Calculated properties

| compound | symmetry | theory | result |
|---|---|---|---|
| Sn2(BF4)F3 | Pnma | r2SCAN+rVV10 | bulk modulus 21 GPa |
| C5H11ClN4O | P21 | r2SCAN+rVV10 | mean Bader charge on carbon atoms 0.28 e; mean Bader charge on hydrogen atoms 0.19 e; mean Bader charge on oxygen atoms -1.18 e; mean Bader charge on nitrogen atoms -0.40 e; mean Bader charge on chlorine atoms -0.75 e |
| VCr2Pd8 | C2/m | DFT-r2SCAN | magnetic moment 0.00 μ_B/atom |
| Ba6Ag5Ga | Immm | DFT-r2SCAN | heat of formation -0.26 eV/atom |
| PdRhF6 | P2_1/c | DFT-r2SCAN | average QTAIM atomic volume of Pd 12.8 Å³; average QTAIM atomic volume of Rh 11.3 Å³; average QTAIM atomic volume of F 12.7 Å³ |
| K2Pd3PtSe6 | R-3m | r2SCAN + spin-orbit coupling | hole-band spin splitting 0.00 meV; valence-band spin-splitting constant 0.00 eV Å; conduction-band spin splitting Δc 0.00 meV; CB spin-splitting coefficient α 0.00 eV Å |
| TiRu3Be8 | P3m1 | DFT-r2SCAN | real part of the dielectric function at 633 nm 7.7; imaginary part of the dielectric function at 633 nm 33 |
| C18H17Cl2NO5 | P1 | r2SCAN+rVV10 | E(VB) − E(VB−1) 0.63 eV |